DFT results

ligand-transfer intermediate in the gas-phase reaction HfF4 + SnCl4 → HfClF3 + SnCl3F, singlet spin state, old bonds retained alongside the new by ωB97X-D3(BJ) → entropy at 298 K and 1 bar relative to the separated reactants -136.3 J/(mol K), total Hirshfeld charge on the first reactant's atoms -0.10 e
tantalum(III) nitride in No. 187, Cl bound to the Ta vacancy, Cl coordination: 6 N + 7 Ta by r2SCAN → vibrational energy ħω of Cl in the fixed host (lowest of three modes) 31 meV, vibrational energy ħω of Cl in the fixed host (middle of three modes) 31 meV, vibrational energy ħω of Cl in the fixed host (highest of three modes) 44 meV
oxygen in-diffusion at Pd(111), 10.1 O/nm² (6/cell), weakest-bound adatom, surface → subsurface (≤ 2.15 Å deep), most stable site of each, rest on the surface by rev-vdW-DF2 + harmonic transition-state theory (remark: not checked against measurements; the highest saddle may be that of a move along the surface; rough, as the saddle is mainly a motion of other atoms; the saddle leads to a state with another adatom moved) → log10 of the rate constant in s⁻¹ (200 °C) 5.0, log10 of the rate constant in s⁻¹ (300 °C) 6.5, log10 of the rate constant in s⁻¹ (400 °C) 7.4
amorphous Ga-Zn-O with Ga:Zn = 1:2, O atom (bonded to 2 Ga and 1 Zn; 3.75 Å from the defect) at interstitial H (charge +1; as a hydroxyl; nearest metals Ga at 2.5 Å, Zn at 2.5 Å, Zn at 2.8 Å, Ga at 3.0 Å and Zn at 3.3 Å) by r2SCAN (remark: not checked against measurements; a learned potential made the glass; includes a lasting rearrangement of the glass; without the cell's charged background, about 0.2 eV higher per unit of positive charge; with the core hole its sign may differ) → initial-state O 1s binding-energy shift (relative to its element's mean in the defect-free film) 0.19 eV, initial-state O 1s binding-energy shift (relative to the same atom without the defect) 0.18 eV
amorphous multicomponent oxide with In, Ga and Zn cations in a mole ratio of 1:1:4, Zn atom (bonded to 4 O; 2.68 Å from the defect) at an O vacancy with one H 3.6 Å away (charge -1; as H on metal; the missing O was bonded to 2 In and 2 Zn; the metals nearest to the vacant site are In at 1.8 Å, In at 2.1 Å, Zn at 2.3 Å, Zn at 2.4 Å and In at 3.5 Å) by HSE06 on r²SCAN geometries (remark: such values missed their lab check; a learned potential made the glass; it may ionize in a larger cell; metals trap two of the electrons, and in HSE06 such forms are almost never as stable as charge +1; the sign means little, as η is near 1) → quadrupole coupling C_Q of ⁶⁷Zn -20.9 MHz
excess Tl atom dissolved in fluorosilicate glass (SiOF) at 7% F, charge state q = +3, lowest-energy site per supercell, averaged over supercells by r2SCAN (remark: this method missed its lab check; the glass is a bond-switching model) → distance from Tl to its nearest atom 2.20 Å
the reaction Ni(Me-amd)* → Ni* + Me-amd* on Al-terminated Ni2Al3(10-11), Me-amd: N,N'-dimethylacetamidinate by RPBE//rev-vdW-DF2 (remark: this method puts whole depositions too far uphill) → reaction energy (each species adsorbed separately) -0.39 eV
the reaction MoH2(cyclo[CCHCHCHCH])(Cp)* → MoH2(Cp)* + cyclo[CCHCHCHCH]* on Mo/Si-terminated tetragonal MoSi2(110) by rev-vdW-DF2 (remark: this method missed its lab check; an adsorbate's ring lies on the surface, and has nearly left its metal) → activation barrier from the adsorbed reactant 1.71 eV
tmm adsorbed on Al-terminated NiAl(100), tmm: trimethylenemethane by RPBE//rev-vdW-DF2 (remark: the same calculation in rev-vdW-DF2 missed its lab check) → formation energy (against CH4(g) and H2(g)) 3.01 eV
bare Co(0001), surface Co atom (bonded to H and 9 Co; level with the adsorbate-free surface's top heavy atom; one of 6 alike) beside the adsorbed product of the step SiH2* → SiH* + H* (earlier: SiH4 dissociates at its bond to H, then the fragment gives H to the face), coverage 1.19 per nm² by r²SCAN ΔSCF on r²SCAN+rVV10 geometries (remark: its lab check passed, but had no case like this; the product may have lower forms; about the mean of a spin-split line) → core-level Co 2p3/2 binding-energy shift (relative to the substrate's own line) -0.01 eV, initial-state part of the Co 2p3/2 shift (relative to the substrate's own line) -0.02 eV, final-state (screening) part of the Co 2p3/2 shift (relative to the substrate's own line) 0.01 eV
amorphous In-Zn-O with In:Zn = 5:1, O atom (of a hydroxyl; neighbours In at 2.26 Å (which has 5 O), In at 2.26 Å (6 O), In at 2.30 Å (5 O); H at 1.020 Å; 1.02 Å from the defect) at interstitial H (charge +1; as a hydroxyl; nearest metals In at 2.6 Å, In at 2.6 Å, In at 2.6 Å, In at 2.8 Å and Zn at 2.8 Å) by r2SCAN (remark: such values missed their lab check; a learned potential made the glass; includes a lasting rearrangement of the glass; the sign means little, as η is near 1) → quadrupole coupling C_Q of ¹⁷O -3.46 MHz, field-gradient asymmetry η 0.92
low-cristobalite SiO2(101) (single-silanol coverage: 4.9 nm⁻²), band of the symmetric Al-C stretch of CH3 bonded to Al (one mode per cell) at the reacting site after the step Hf-O-H* + AlMe3 → Hf-O-AlMe2* + CH4 (earlier: HfCl4 binds at O-H and loses Cl as HCl, then H2O replaces the grafted group's Cl with OH, releasing HCl (three times)), 1.6 nm² per periodic cell by PBEsol (remark: the product may have lower forms) → mean length of the stretching bonds 1.972 Å